Simulation summary

[PET-OMAD-S (machine-learned potential)] Cd3Zn3S2Se4 (Pm, No. 6): volume = 24 Å³/atom
[PBEsol] Ba3RuCu2O9 (P-3m1, No. 164), neutral Va_{Ba} center (site 1 of 2), 30-atom cell, from the pure elements (remark: doubtful): defect formation energy = 8.3 eV